Computed values

| crystal | symmetry | case | functional | remark | energy of substitution [eV] |
|---|---|---|---|---|---|
| K2PdNiH6 (potassium palladium nickel hydride) | P-3m1 | substitutional Cu on the Ni site, on 1 of 6 sublattice sites | PBEsol | - | 0.84 |
| InGa3P2As2 | P-4m2 | N substituting for P, 1 in 8 | MS-PBEl | doubtful: it includes the strain energy of another functional's geometry | 1.67 |
| Pt2B | P63/mmc | Ir substituting for Pt, 1 in 16 | LDA | doubtful: it includes the strain energy of another functional's geometry | 0.21 |
| BaPbSn2O6 | Pmm2 | K substituting for Ba, 1 in 4 | PBEsol | - | 4.47 |